DFT results

Calculations on Hf(NMe2)4 adsorbed on bare rutile GeO2(110) (associative (non-dissociative) adsorption at 0.93 nm⁻²) with r2SCAN+rVV10 (remark: at best metastable, as a reacted form is lower in r2SCAN+rVV10) yield a shortest interfacial Hf-O bond, adsorbate Hf to substrate O of 2.40 angstrom, a shortest interfacial H-Ge bond, adsorbate H to substrate Ge of 1.77 angstrom, a largest Hf-N bond length change upon adsorption of 0.178 angstrom, a largest C-H bond length change upon adsorption of 0.083 angstrom and a largest C-N bond length change upon adsorption of -0.067 angstrom. Calculations on Hf(NMe2)4 adsorbed on fluorinated anatase TiO2(001), with 4.7 terminal F per nm² (associative (non-dissociative) adsorption at 0.78 nm⁻²) with r2SCAN+rVV10 (remark: the real surface's reconstruction is left out; at best metastable, as a reacted form is lower in r2SCAN+rVV10) yield a shortest interfacial Hf-O bond, adsorbate Hf to substrate O of 2.13 angstrom, a shortest interfacial N-Ti bond, adsorbate N to substrate Ti of 2.10 angstrom, a largest Hf-N bond length change upon adsorption of 0.220 angstrom, a largest C-N bond length change upon adsorption of 0.033 angstrom and a largest C-H bond length change upon adsorption of -0.012 angstrom.